Calculated properties

When CaMgRh2N2 (#69) is calculated with r²SCAN, the softest optical mode frequency at q = 0 (negative if unstable) is 69.93 cm^-1.
We ran HSE12 on Ni7Ge (#225) and found that its calculated E_gap is 0.0 eV.